Task: estimate the r2SCAN result for the (110) surface of TiCrIrZn [F-43m] (10.7 Å film) (remark: doubtful).
Answer: magnetic moment per atom 0.77 μ_B/atom

Q: What does r2SCAN-L give for a neutral V vacancy (site 2 of 4) in V8GaC4 [P-1] (26-atom cell, from the pure elements) (remark: doubtful: it includes the strain energy of another functional's geometry)?
A: The E_f is 3.25 eV.